Formula; Symmetry; Case; Theory; Strain energy per atom [meV per atom]; Average in-plane normal stress (+ tensile, − compressive) [GPa]
CsK3Cl4; Cmmm; (010) plane strained biaxially by +4.5%, remaining dimensions unchanged; DFT-r2SCAN; 16.64; 1.494